Computed values

MGGAC predicts that Ca2LaBiO6 (C2/m) has a m_h* (harmonic average over directions) of 1.674 m0.